First-principles data

At the hybrid DFT (HSE06) level, the (001) surface of Cr2TeO6 (space group P42/mnm) (9.1 Å film) shows a surface energy σ of 2.08 J m-2.